First-principles data

When ZrBe₂C₂ (P3̄m1, #164) is calculated with r2SCAN+rVV10, the crystallographic density Dx is 4.71 g cm⁻³, the formation energy with respect to competing phases is 67 meV/atom, the atomisation energy per atom is 6.35 eV atom⁻¹ and the Fermi-level density of states is 0.06 per eV per atom.
We ran r2SCAN on CsBeVS₃ (C2/m, #12) and found that its crystallographic density Dx is 3.69 g cm⁻³, its formation energy with respect to competing phases is 44 meV/atom and its atomisation energy per atom is 4.30 eV atom⁻¹.
We ran r2SCAN+rVV10 on Cd2Zn5Fe2S10 (Pma2) and found that its crystallographic density Dx is 4.12 g cm⁻³, its formation energy with respect to competing phases is 64 meV/atom and its atomisation energy per atom is 3.48 eV atom⁻¹.
We ran r2SCAN+rVV10 on Sr₂CaPbO (P4/mmm, #123) and found that its crystallographic density Dx is 5.69 g cm⁻³, its atomisation energy per atom is 4.12 eV atom⁻¹ and its Fermi-level density of states is 0.01 per eV per atom.